Calculations on CCHC(C)CHCHCC(a) → CCHCCHCHCC(a) + C(a) on the ruthenium (0001) surface with optB88-vdW//rev-vdW-DF2 (remark: the same calculation in rev-vdW-DF2 missed its lab check) yield an activation barrier from the adsorbed reactant of 1.10 eV.
Calculations on the elementary step CH3N(CH)CH* + * → CH3NCH* + CH* on Mo(110) with rev-vdW-DF2 (remark: this method missed its lab check) yield an activation barrier from the adsorbed reactant of 0.66 eV.